First-principles data

orthorhombic Pt3ZrSc2 (Immm, orthorhombic) by WC => calculated band gap 0.0 eV
monoclinic Al8CdCaO14 (C2, monoclinic) by PBE0 => calculated band gap 5.9 eV
tetragonal Ba4GeP (P4/mmm, tetragonal) by HSE06 hybrid DFT => calculated band gap 0.0 eV
monoclinic LaCN2Br (P21/m, monoclinic), same cell size and shape as LaCN2Cl by r2SCAN meta-GGA => calculated band gap 3.7 eV
rhombohedral SnNaS2 (R-3m, rhombohedral) by LDA (VWN) => calculated band gap 0.0 eV
cubic BiZnCu (F-43m, cubic) by HSE06 hybrid DFT => calculated band gap 0.0 eV
LaAl2Si2 (P-3m1) by HSE06 hybrid DFT => calculated band gap 0.0 eV
tetragonal GaMg2AgS4 (I-42m, tetragonal), same cell size and shape as AgCd2GaS4 by HSE06 hybrid DFT => calculated band gap 3.1 eV
wurtzite HgS (P63mc) by DFT (PBEsol) => calculated band gap 0.0 eV; vs expt.: HgS (P3121): band gap = 2.0 eV (red form)
Ti2TaAl3 (P-3m1) by HSE06 hybrid DFT => calculated band gap 0.0 eV
rhombohedral IrCe6O12 (R-3, rhombohedral) by HSE06 hybrid DFT => calculated band gap 0.0 eV
monoclinic P (P2/m, monoclinic) by HSE06+D3(BJ) => calculated band gap 0.0 eV; vs expt.: P (black phosphorus, Cmce): band gap = 0.3 eV (direct)
Ag2Ga2TeSe3 (C2) by DFT (PBEsol) => calculated band gap 0.2 eV
La3RuZn2 (P4/mmm), -2.4% biaxial strain in the (001) plane, other dimensions held by DFT (PBEsol) => calculated band gap 0.0 eV
trigonal B2Al4N3As3 (P3m1, trigonal) by HSE06 hybrid DFT => calculated band gap 0.0 eV
Y3PdZn2 (P4/mmm) by HSE06 hybrid DFT => calculated band gap 0.0 eV
cubic PbCoIrMn (F-43m, cubic), P = 12 GPa by LAK => calculated band gap 0.0 eV
orthorhombic SnInF5 (Immm, orthorhombic), (001) biaxial strain, ε = +1.5% by r2SCAN meta-GGA (remark: doubtful: two programs disagree under PBEsol) => calculated band gap 2.6 eV
orthorhombic Ru4Sr2Si3Ge (Amm2, orthorhombic) by HSE06 hybrid DFT => calculated band gap 0.0 eV
HfGa2 (Cmcm) by HSEsol+SOC => calculated band gap 0.0 eV
orthorhombic Li4K2AsSb (Pmm2, orthorhombic) by HISS => calculated band gap 1.6 eV
orthorhombic In3Al5Cu2Ag2 (Fmm2, orthorhombic) by r²SCAN+SOC => calculated band gap 0.0 eV
rhombohedral V2TaC2 (R-3m, rhombohedral), same cell size and shape as HfV2C2 by HSE06 hybrid DFT => calculated band gap 0.0 eV
cubic ordered Mg0.75Zn0.25O (Pm-3m, cubic), [111] axis strained uniaxially by -3% by LDA (VWN) => calculated band gap 2.4 eV